DFT results

## wurtzite-type Al$_{0.67}$Sc$_{0.33}$N(0001) capacitor with Ti-terminated TiN(111) electrodes at zero bias, 8 cation planes thick, ordered alloy with zigzag chains of the rarer cation, rock-salt TiN strained to fit the film, single domain, with 1/3 N added for each outermost cation at its top interface, polarized away from the top interface
LDA on r2SCAN+rVV10 geometries results
remark: the same calculation in HSE06 missed its lab check; the electrode is strained by up to 5.6%; an interface reacted; carriers spilled into the film in r2SCAN+rVV10, so barriers and fields reflect a pinned band edge, not the interface
n-type SBH (polarization away from the interface): -0.44 eV
electron Schottky barrier height with polarization pointing toward the interface: 1.52 eV
p-type SBH (polarization away from the interface): 3.36 eV
hole injection barrier at the electrode to which the polarization points: 1.41 eV

## gas-phase reaction SiHCl3 + H2O → SiCl3(OH) + H2
ωB97M(2)//PBE0-D3(BJ) results
enthalpy change of the reaction at 298 K: -93.9 kJ mol⁻¹

## erbium-doped Hf$_{0.5}$Zr$_{0.5}$O$_{2}$ in the polar Pca2_1 phase, Er on 6.25% of cation sites with compensating V_O on 1.56% of O sites, (111) growth plane, +2% biaxial strain, disorder represented by a single quasi-random Hf$_{15}$Zr$_{15}$Er$_{2}$O$_{63}$ supercell
DFT-LDA results
remark: not checked against measurements
direction-averaged clamped-strain static permittivity: 25.9
κ along the surface normal of the film (static, fixed strain): 24.9
mean electronic dielectric constant: 5.24
static dielectric tensor component ε$_{11}$ at fixed strain, with 1 along the long axis a: 21.4
constant-strain static dielectric constant, b-axis component: 27.2
clamped static relative permittivity along the polar axis c: 29.0

## a free-standing (100) film of 6 cation layers cut from θ (C2/m) Al2O3, indexed on a 11.8 × 2.9 × 5.6 Å cell, 2×1 cell, with 2 H2O taken up on each face per 33 Å² cell
r2SCAN+rVV10 results
remark: the same calculation in HSE06 missed its lab check; sensitive to the arrangement of H; the k-mesh can miss a band edge
ionisation energy from the bulk band edge (mean of both faces): 6.03 eV